Computed values

HSE gives ordered TiSe1.75S0.25 (space group Cm, No. 8) a theoretical bandgap of 0.00 eV.

HSE gives IrSrGe2 (space group R-3m, No. 166) (+2.25% equibiaxial strain in (0001)) (remark: without LO-TO splitting) a highest optical phonon frequency at Γ of 184 cm⁻¹.